First-principles data

## gas-phase reaction Cr(CO)5(N2) → Cr(CO)4(N2) + CO
a collision-limit estimate on ωB97M-V//PBE0-D3(BJ) results
remark: not checked against measurements
log10 of an upper bound on the high-pressure rate constant in s⁻¹ (200 °C): 2.0
log10 of an upper bound on the high-pressure rate constant in s⁻¹ (300 °C): 4.9
log10 of an upper bound on the high-pressure rate constant in s⁻¹ (400 °C): 7.0

## gas-phase reaction AlMe2Ph → AlMe2 + Ph
a collision-limit estimate on r²SCAN-D4//PBE0-D3(BJ) results
remark: not checked against measurements
log10 of an upper bound on the high-pressure rate constant in s⁻¹ (200 °C): -20.9
log10 of an upper bound on the high-pressure rate constant in s⁻¹ (300 °C): -13.9
log10 of an upper bound on the high-pressure rate constant in s⁻¹ (400 °C): -9.0

## the gas-phase reaction YCl3(AsH3) → YCl3 + AsH3
a collision-limit estimate on PBE0-D3(BJ) results
remark: not checked against measurements
log10 of an upper bound on the high-pressure rate constant in s⁻¹ (200 °C): 8.8
log10 of an upper bound on the high-pressure rate constant in s⁻¹ (300 °C): 10.2
log10 of an upper bound on the high-pressure rate constant in s⁻¹ (400 °C): 11.2

## gas-phase reaction HfH → Hf + H
a collision-limit estimate on PBE0-D3(BJ) results
remark: not checked against measurements; spin-orbit coupling is treated only roughly
log10 of an upper bound on the high-pressure rate constant in s⁻¹ (200 °C): -11.2
log10 of an upper bound on the high-pressure rate constant in s⁻¹ (300 °C): -6.6
log10 of an upper bound on the high-pressure rate constant in s⁻¹ (400 °C): -3.4

## gas-phase reaction InCl2(NEt2) → InCl2 + NEt2
a collision-limit estimate on ωB97M(2)//PBE0-D3(BJ) results
remark: not checked against measurements
log10 of an upper bound on the high-pressure rate constant in s⁻¹ (200 °C): -7.3
log10 of an upper bound on the high-pressure rate constant in s⁻¹ (300 °C): -2.6
log10 of an upper bound on the high-pressure rate constant in s⁻¹ (400 °C): 0.6

## gas-phase reaction YI → Y + I
a collision-limit estimate on CCSD(T)//PBE0-D3(BJ) results
remark: not checked against measurements; the program warned about an electronic state
log10 of an upper bound on the high-pressure rate constant in s⁻¹ (200 °C): -25.2
log10 of an upper bound on the high-pressure rate constant in s⁻¹ (300 °C): -18.2
log10 of an upper bound on the high-pressure rate constant in s⁻¹ (400 °C): -13.3

## the gas-phase reaction RhCp(CO)(PEt3) → RhCp(CO) + PEt3
a collision-limit estimate on r²SCAN-D4//PBE0-D3(BJ) results
remark: not checked against measurements; the program warned about an electronic state; a ground state's spin is unsure
log10 of an upper bound on the high-pressure rate constant in s⁻¹ (200 °C): -9.8
log10 of an upper bound on the high-pressure rate constant in s⁻¹ (300 °C): -4.6
log10 of an upper bound on the high-pressure rate constant in s⁻¹ (400 °C): -0.9

## gas-phase reaction Ru(allyl)2(cod) → Ru(allyl)(cod) + allyl, cod: 1,5-cyclooctadiene
a collision-limit estimate on CCSD(T)//PBE0-D3(BJ) results
remark: not checked against measurements; the program warned about an electronic state
log10 of an upper bound on the high-pressure rate constant in s⁻¹ (200 °C): -8.6
log10 of an upper bound on the high-pressure rate constant in s⁻¹ (300 °C): -3.4
log10 of an upper bound on the high-pressure rate constant in s⁻¹ (400 °C): 0.3